Computed values

crystal	space group	functional	result	observed
Y2ZnSi2	C2/m	DFT (r2SCAN)	reflectance at a wavelength of 450 nm 46 %; reflectance at a wavelength of 550 nm 46 %; reflectance at a wavelength of 633 nm 45 %; reflectance at a wavelength of 650 nm 45 %	-
FeCu5	#12	DFT (r2SCAN)	net magnetization 0.0 μB per atom	-
K3ScMo3O12	#29	DFT (r2SCAN)	VB1–VB2 splitting 0.00 eV	-
K3Sc2InTe6	C2/m	r2SCAN+rVV10	shortest Sc–Te bond length 2.96 Å; shortest In–Te bond length 2.99 Å; shortest K–Te bond length 3.45 Å	-
CeB4	#127	DFT (r2SCAN)	lightness in the CIE L*a*b* color space 79; a* value -5; b* 2; metric chroma C*_ab 6	-
Sr3Ga2Si	#62	DFT (r2SCAN)	average Bader charge of Sr 1.28 e; average Bader charge of Ga -1.30 e; average Bader charge of Si -1.22 e	-
NbTeSeI2	#12	r2SCAN+rVV10	hole mass m_h at 2 degrees from [101] 1.1 mₑ; hole eff. mass (b direction) 1.9 mₑ; hole mass m_h at 3 degrees from [10−1] 3.1 mₑ	-
C14H26MnO20S2	#2	hybrid DFT (HSE06)	computed VBM–CBM gap 3.6 eV	-
ScRhGaAl4	P4/mmm	DFT (r2SCAN)	mean atomic volume 17 A^3/atom	-
BaMgIrO6	#149	r2SCAN shifted to the HSE06 gap	ordinary-ray index of refraction at a wavelength of 589 nm 1.94; index of refraction along c at a wavelength of 589 nm 2.01	-
K2U3N6	#12	r2SCAN shifted to the HSE06 gap	refractive index n for 589 nm light polarised normal to (001) 2.02; index of refraction for b-polarized light (589 nm) 2.64; a-axis refractive index at 589 nm 2.68	-
IBr	#63	r2SCAN+rVV10	enthalpy of formation -0.1 eV/atom	IBr (Cmc21): formation enthalpy = -10.5 kJ/mol (298 K)
Mg8CuAu2	Immm	DFT (r2SCAN)	average Bader charge of Mg 1.42 e; average Bader charge of Cu -3.50 e; average Bader charge of Au -3.93 e	-
Ag2TcF6	#136	DFT (r2SCAN)	principal EFG component V_zz at the Ag site 1.99 ×10²¹ V/m²; quadrupole asymmetry parameter for silver 0.97; principal EFG component V_zz at the Tc site 2.14 ×10²¹ V/m²; quadrupole asymmetry parameter for technetium 0.07; magnitude of the Tc quadrupole coupling constant 6.69 MHz; highest ν_NQR(Tc) 1.11 MHz	-
Zn2Ga8Al3	#65	DFT (r2SCAN)	product of resistivity and electron mean free path along the least favourable axis 10.7 ×10⁻¹⁶ Ω m²	-
NaIn2TiI6	#1	r2SCAN+U+rVV10	distance to the convex hull 65 meV atom⁻¹; density 4.63 g cm⁻³; formation energy E_f calculated with spin–orbit coupling (SOC) -0.802 eV/atom	-